Crystal, Symmetry, Method, Remark, Result, measured
Zn₂TlKF₆, Fm3̄m, r2SCAN, -, "orientation-averaged phonon thermal conductivity at 300 K 1.923 W m-1 K-1; isotopically pure lattice thermal conductivity κ_pure at 300 K, averaged over x, y and z 1.929 W m-1 K-1", -
AgCuHgGeS4, I-4, PBEsol, doubtful, "orientation-averaged phonon thermal conductivity at 300 K 1.185 W m-1 K-1; lattice contribution to the c-axis thermal conductivity at 300 K 0.926 W m-1 K-1; isotopically pure lattice thermal conductivity κ_pure at 300 K, averaged over x, y and z 1.190 W m-1 K-1", -
AlSiP, R3m, PET-MAD-S 1.6 (machine-learned potential), -, "orientation-averaged phonon thermal conductivity at 300 K 87.80 W m-1 K-1; κ_lat ⊥ c at 300 K 94.97 W m-1 K-1; lattice contribution to the c-axis thermal conductivity at 300 K 73.46 W m-1 K-1; isotopically pure lattice thermal conductivity κ_pure at 300 K, averaged over x, y and z 89.34 W m-1 K-1", -
zinc-blende AlAs, F4̄3m, PBEsol, -, "orientation-averaged phonon thermal conductivity at 300 K 72.55 W m-1 K-1; isotopically pure lattice thermal conductivity κ_pure at 300 K, averaged over x, y and z 72.55 W m-1 K-1", thermal conductivity 0.8 W/(cm K) (zincblende)